DFT results

## amorphous S57As43
r2SCAN+rVV10 results
remark: a learned potential made the glass; this method failed its lab check; its conductivities tend to be low
harmonic Allen-Feldman heat conductivity at room temperature: 0.187 W/(m K)
thermal diffusivity D at room temperature: 0.134 mm²/s

## amorphous Ge35Sb15S50
r2SCAN+rVV10 results
remark: a learned potential made the glass; this method failed its lab check; its conductivities tend to be low
harmonic Allen-Feldman heat conductivity at room temperature: 0.200 W/(m K)
thermal diffusivity D at room temperature: 0.136 mm²/s